First-principles data

MAB phase AlMn2B2, neutral B-site vacancy (V(B)), in the boron-rich limit; r²SCAN; E_f (unrelaxed) 1.92 eV; net magnetic moment change Δμ 0.0 μB
Ag3AsS4 (I-42m), Ag-site vacancy (V(Ag)), Wyckoff 2a (0, 0, 0), at the chemical potential limit that most favors the defect; r2SCAN with HSE06 band edges; defect formation energy at mid-gap 0.43 eV
PtGeO4 (C2/m); HSE06; theoretical band gap of the monolayer 3.80 eV
LiSr2Al(CN2)4 (C2/c), (001) surface, ending in half a plane of N over C, from the bulk band edges; r²SCAN; ionization energy 5.7 eV
Ti4Lu2O11 (C2/c), self-localized hole; r²SCAN; self-trapping energy 0.67 eV; level energy relative to the VBM (E − E_VBM) 1.79 eV; energy cost of the lattice distortion 1.12 eV; hopping barrier 0.25 eV
ZnMgCuF6 (P42nm), (001) surface, ZnF2 termination above MgF2 and, on the other side, CuF2 termination above MgF2; r²SCAN; surface energy γ̄ (mean of top and bottom surfaces) 0.76 J m⁻²; onset of empty surface states below the bulk CB edge 0.52 eV; mean tensile surface stress averaged over in-plane directions 0.2 N/m
Ca4As3 (Pbam), Te on As's site, site 4g at 0.14 0.86 0, in the growth that favours it most; r2SCAN+rVV10 with HSE06 band edges (remark: further charges may be stable); defect formation energy at mid-gap 0.12 eV
BiMg2VO6 (Pnma), (301) surface, ending in half a plane of O over half a plane of O and Mg; r²SCAN; theoretical E_g(surface) 2.72 eV